With B3LYP-D4/C-PCM with no outer waters, we obtain for [Sn(C2H8N2)(C2H9N2)(OH)]²⁺(aq) (distorted seesaw, singlet, ligand bound by 3 amine N, protonated at amine N; ligand, in any protonation state: ethylenediamine) a shortest bond length from Sn to the ligand's amine N of 2.352 Å, a maximum Sn–N_amine distance of 2.556 Å and a Sn–OOH distance of 2.128 Å.